Computed values

When Al-site Ir in wurtzite AlN (net spin moment: 1 μB for charge -3, 0 μB for charge -4) is calculated with HISS (remark: an unsure charge correction), the mass-weighted displacement ΔQ between the charge states (-3/-4) is 2.69 amu^½ Å and the largest displacement of an atom between the charge states (-3/-4) is 0.22 Å.

When a bilayer of GaSe-type Ga2SSe (S-Ga-Ga-Se from the bottom) on SnS2 in AbC AccA stacking (stacking order: bottom → top, anions: uppercase, in-plane lattices: strained to match) is calculated with HSE06 on r2SCAN+rVV10 geometries (remark: not checked against measurements), the valence band maximum relative to the vacuum above (at 0.21 of the way from Γ to K) is -6.380 eV, the share of the valence band maximum on layer 1 from the bottom is 7 %, the share of the valence band maximum on layer 2 from the bottom is 93 %, the conduction band minimum relative to the vacuum above (at M) is -4.723 eV, the share of the conduction band minimum on layer 1 from the bottom is 98 % and the share of the conduction band minimum on layer 2 from the bottom is 2 %.

We ran DFT-HSE06 on N on C's site next to a vacancy of C in 4H-SiC (P63mc) (on the hexagonal site of C and the quasi-cubic site of C, net spin 0 μB at charge +1 and 1 μB at charge 0, in a metastable form at charge +1) (remark: such values missed their lab check) and found that its emission width at 0 K (electron capture at charge +1) is 0.40 eV and its emission width at 0 K (hole capture at charge 0) is 0.39 eV.

We ran ωB97M-V//ωB97X-D3(BJ) on the formation of B(CH2)(CH3)2 and HCl from B(CH3)3 and a free Cl atom via gas-phase abstraction (remark: this method missed its lab check on activation energies; a lower saddle may exist) and found that its activation enthalpy at 298 K (from separated reactants, doublet path) is -17.9 kJ/mol.